Simulation summary

Al-terminated Al3Ta(110) with one Ta atom 4.0 Å below the surface replaced by Mg / RPBE on rescaled rev-vdW-DF2 geometries (remark: the same calculation in rev-vdW-DF2 missed its lab check on pure metals) / E_sub (Mg replacing Ta, solid Mg and Ta as references) 1.61 eV
HfO2 (amorphous, 6.7 surface OH per nm²), surface O atom (bonded to 3 Hf; 3.4 Å below the surface's top heavy atom; one of 6 alike) / r2SCAN ΔSCF on r2SCAN+rVV10 geometries (remark: its lab check passed, but had no case like this; one small patch, and a learned potential made the glass) / oxygen 1s ionisation energy referred to the vacuum level and calibrated against one measured line 534.43 eV / ΔEB(O 1s) relative to the substrate line 0.08 eV / O 1s initial-state shift vs. the substrate line -0.01 eV / ΔBE_final(O 1s) vs. substrate peak 0.09 eV